At the PET-OMat-S+D3(BJ) (machine-learned potential) level, a B atom occupying a N lattice site (next to 4 Al) in WMoAl2N4 (space group P3m1) (substituted fraction x = 1/16) shows a ΔE_sub of 6.99 eV.
At the LDA level, the (101) surface of ZrTa5Nb4 (space group P4/mmm) (9.7 Å film) shows a vacuum work function of 3.36 eV.
According to AM05, a neutral Ag-on-Sb antisite in Au2AgInSb (space group P3m1) (30-atom cell, from the pure elements) (remark: doubtful: it includes the strain energy of another functional's geometry) has a formation energy E_f of 0.49 eV.
According to HISS, a (110)-oriented Rh2NiGe surface (space group Fm-3m) (4.2-Å-thick slab) has a theoretical E_gap of 0.00 eV.
At the PBEsol+SOC level, a (110)-oriented Mn4FePtNi4 surface (space group P4/m) (4.7-Å-thick slab) shows a net magnetization of 2.22 Bohr magnetons per atom.
According to PET-OMat-S (machine-learned potential), MoRu6Co3 (space group P3m1) has a C44 of 119.3 GPa and an isotropic Poisson ratio (VRH) of 0.268.
According to PBEsol, a (110)-oriented Ru2NiGeSi2 surface (space group P4/mmm) (6.3-Å-thick slab) has a vacuum work function of 4.91 eV.
At the PBEsol level, ScPdSn (space group P-62m) shows an optical reflectivity at a wavelength of 589 nm of 53.38 %, an index of refraction at 589 nm of 3.829, an imaginary refractive index (589 nm) of 3.088, an index of refraction at 193 nm of 1.237 and an imaginary refractive index (193 nm) of 2.193.
At the r2SCAN level, Ti3ZnN2 (space group P63/mmc) shows an a of 3.025 Å and a unit-cell edge length c of 17.97 Å.
According to PBEsol, an Ag atom occupying a Ru lattice site in RuNiCu (space group P3m1) (substituted fraction x = 1/9) has a D(E) averaged from about 0.4 eV below to about 0.4 eV above EF of 1.176 states/eV per atom.
At the r²SCAN+SOC level, neutral interstitial Pt in filled skutterudite LaPt4Ge12 (34-site supercell) shows a D(E) averaged from about 0.4 eV below to about 0.4 eV above EF of 0.343 states/eV per atom.
At the r2SCAN level, ZrNbPd12Sb2 (space group I4/mmm) shows a D(E) averaged from about 0.4 eV below to about 0.4 eV above EF of 0.462 states/eV per atom and a formation energy referenced to the P4/mmm phases of ZrPd6Sb and NbPd6Sb of -1.348 meV per atom.
At the r²SCAN+D3(BJ) level, the (010) surface of Cu2O3 (space group Fdd2) (11.9 Å film) shows a surface energy per unit area of 1.63 J/m^2.
At the r2SCAN level, a (100)-oriented Ca2CdAs2 surface (space group Cmc21) (8.6-Å-thick slab) shows a valence band maximum below the vacuum level of 4.16 eV.
At the r²SCAN+rVV10 level, a neutral vacancy on the Ni sublattice (site 2 of 5) in VNi14Ge (space group P4/mmm) (supercell size: 32 atoms, reference: pure elements) (remark: doubtful: it includes the strain energy of another functional's geometry) shows a formation energy E_f of 1.36 eV.
At the vdW-DF-C09 level, BiInMn2O6 (space group R3) shows a theoretical highest occupied to lowest unoccupied eigenvalue gap of 0.081 eV.
According to r2SCAN, a Tl atom occupying an In lattice site in MgIn2Bi (space group P4/mmm) (substituted fraction x = 1/16) has a D(E) averaged from about 0.4 eV below to about 0.4 eV above EF of 0.405 states/eV per atom.
At the PBEsol level, Nb4CuNiAl6 (space group P2/m) shows a theoretical E_gap of 0.00 eV.
According to r²SCAN+rVV10, the (11-20) surface of MgCuP (space group P63mc) (3.9 Å film) has a surface energy per unit area of 1.27 J/m^2.
At the BEEF-vdW level, a (110)-oriented CoGaGe surface (space group F-43m) (9.8-Å-thick slab) shows a vacuum work function of 4.82 eV.
According to BEEF-vdW, BaMn2PAs (space group I4mm) (remark: doubtful: the cells may be in different spin or electronic states, so their differences needn't come from the stated change) has a D(E) averaged from about 0.4 eV below to about 0.4 eV above EF of 0.711 states/eV per atom.
According to HSE12s+SOC, a (001)-oriented LaRhSi surface (space group P213) (12.7-Å-thick slab) has a vacuum work function of 3.22 eV.
According to HSE06, a sheet of CoO8Cl2 (space group R-3) (1 layer) has a net magnetization of 0.27 Bohr magnetons per atom.
At the HSE06 level, a (010)-oriented LaCoC surface (space group P21/c) (6.2-Å-thick slab) (remark: doubtful: it includes the strain energy of another functional's geometry) shows a surface energy per unit area of 1.23 J/m^2.
According to HSE06, a neutral Cu antisite on the Hf site in HfCuZn (space group P-6m2) (supercell size: 36 atoms, reference: pure elements) (remark: doubtful: it includes the strain energy of another functional's geometry) has a formation energy E_f of 0.78 eV.
According to OFR2, ScCuAgAl3 (space group P63/mmc) has a D(E) averaged from about 0.4 eV below to about 0.4 eV above EF of 0.310 states/eV per atom.
According to HSE06, a (100)-oriented Sr2Pd surface (space group I4/mcm) (3.7-Å-thick slab) has a vacuum work function of 2.45 eV.
According to SOGGA, a (100)-oriented GdMn2Si2 surface (space group I4/mmm) (7.7-Å-thick slab) (remark: doubtful: it includes the strain energy of another functional's geometry) has a surface energy per unit area of 2.36 J/m^2.
According to PBEsol, N substituting for O in CrSnO2 (space group R-3m) (1 in 14) has a D(E) averaged from about 0.4 eV below to about 0.4 eV above EF of 0.300 states/eV per atom, a DOS spin polarization near EF of 62.78 % and a maximum site-projected spin moment of 2.524 μB.
According to PBEsol, a (10-11)-oriented HfNi6Ge6 surface (space group P6/mmm) (11.4-Å-thick slab) has a theoretical E_gap of 0.00 eV.
At the r²SCAN+D3(BJ) level, an I atom occupying a Se lattice site (site 8 of 8) in ordered In0.625Ga0.375Se (space group Pm) (substituted fraction x = 1/16) shows an a of 6.823 Å, a lattice constant b of 3.936 Å, a unit-cell edge length c of 16.75 Å, a mean distance between the dopant and its 3 nearest neighbours of 2.990 Å and a relative change in volume per atom of 1.829 %.
At the r2SCAN level, Rb3K5Pd4S4Se4 (space group P1) (remark: doubtful) shows a directional harmonic mean hole mass ⟨1/mh*⟩⁻¹ of 1.348 m_e.